Calculated properties

We ran HSE06 on BaAg2Al2 (P4/nmm, no. 129) and found that its mean density of states in a window of roughly ±0.2 eV centred on E_F is 0.552 states/eV per atom. When BaSrMgPd(11-20) (R3m, no. 160) (9.1 Å thick film) is calculated with r²SCAN+SOC, the mean density of states in a window of roughly ±0.2 eV centred on E_F is 0.638 states/eV per atom. We ran HSE06 on Hf2PdSi2 (Immm) and found that its mean density of states in a window of roughly ±0.2 eV centred on E_F is 0.394 states/eV per atom. We ran PBEsol on the (11-20) surface of Co2NiCu (R3m) (4.9 Å film) and found that its mean density of states in a window of roughly ±0.2 eV centred on E_F is 1.036 states/eV per atom, its spin polarization P close to the Fermi level is -65.93 % and its largest single-site spin moment (m_max) is 1.893 μ_B. When PtCu2(10-10) (P-3m1, no. 164) (11.6 Å thick film) is calculated with r2SCAN, the mean density of states in a window of roughly ±0.2 eV centred on E_F is 0.466 states/eV per atom. We ran LDA on the (010) surface of Sr2Ir2CuSi3 (Amm2) (4.2 Å film) and found that its mean density of states in a window of roughly ±0.2 eV centred on E_F is 0.412 states/eV per atom. When Pd4Cu(110) (I4/mmm, no. 139) (3.9 Å thick film) is calculated with PBEsol (remark: doubtful), the mean density of states in a window of roughly ±0.2 eV centred on E_F is 1.868 states/eV per atom. When the (101) surface of MnRh2Al3 (P4/mmm) (11.2 Å film) is calculated with PBEsol, the mean density of states in a window of roughly ±0.2 eV centred on E_F is 0.528 states/eV per atom, the spin polarization P close to the Fermi level is -41.78 % and the largest single-site spin moment (m_max) is 2.780 μ_B. We ran LDA on a (001) film of SrMgZn (about 8 Å thick (on the ordered crystal's own axes), with Ca for the outermost Sr) and found that its mean density of states in a window of roughly ±0.2 eV centred on E_F is 0.707 states/eV per atom. When the (100) surface of Pd8CuIn2 (C2/m) (13.3 Å film) is calculated with r2SCAN, the mean density of states in a window of roughly ±0.2 eV centred on E_F is 0.536 states/eV per atom. We ran PBEsol on VW2Cr3(110) (P4/mmm, no. 123) (8.4 Å thick film) and found that its mean density of states in a window of roughly ±0.2 eV centred on E_F is 0.906 states/eV per atom. When Pd2Au2Al (I4/mmm, no. 139) is calculated with PBEsol, the mean density of states in a window of roughly ±0.2 eV centred on E_F is 0.294 states/eV per atom, the shear modulus (VRH average) is 36.76 GPa, the polycrystalline Young's modulus (Hill) is 103.1 GPa, the elastic stiffness c11 is 208.6 GPa, the elastic stiffness c12 is 154.4 GPa and the elastic stiffness c13 is 168.9 GPa. When AuAl(001) (P4/nmm, no. 129) (5.3 Å thick film) is calculated with WC (remark: doubtful), the mean density of states in a window of roughly ±0.2 eV centred on E_F is 0.300 states/eV per atom. We ran PBEsol+D3(BJ) on AuAg(001) (Pmma, no. 51) (20.0 Å thick film) and found that its mean density of states in a window of roughly ±0.2 eV centred on E_F is 0.289 states/eV per atom. We ran LDA on the (100) surface plane of scandium nickel borocarbide (ScNi2B2C) (I4/mmm, no. 139) (5.0 Å thick film) and found that its mean density of states in a window of roughly ±0.2 eV centred on E_F is 0.637 states/eV per atom. We ran r2SCAN on a (110) thin film of Sc2HfCu (ca. 9 Å thick, in the ordered crystal's own setting, outermost Cu sites occupied by Mn) and found that its mean density of states in a window of roughly ±0.2 eV centred on E_F is 1.146 states/eV per atom, its spin polarization P close to the Fermi level is -18.42 % and its largest single-site spin moment (m_max) is 3.941 μ_B.